zirconium niobium carbide (Zr5NbC6) (space group C2/m, monoclinic), (010) face, 9.8 Å film
functional: r²SCAN+SOC
theoretical band gap: 0.0 eV